Calculated properties

| Crystal | System | Theory | Remark | Mean initial-state O 1s core-level shift (CLS) in binding energy vs. the same atoms without the defect [eV] |
|---|---|---|---|---|
| amorphous phase of In-Ga-Zn-O with 3:2:1 cation stoichiometry | 12 non-hydroxyl O atoms (those within 4 Å of the defect) at interstitial H (charge -1; as a hydroxyl; nearest metals Ga at 2.4 Å, Ga at 2.5 Å, In at 2.6 Å, In at 2.9 Å and Ga at 3.3 Å) | r2SCAN | not checked against measurements; a learned potential made the glass; metals trap two of the electrons, and in HSE06 such forms are almost never as stable as charge +1; without the cell's charged background, about 0.2 eV higher per unit of positive charge | 0.16 |